Computed values

With r2SCAN meta-GGA, we obtain for trigonal HfZr$_{3}$Si$_{2}$C$_{6}$ [P3m1] a harmonic average of the effective mass of holes over crystal directions of 0.600 m₀.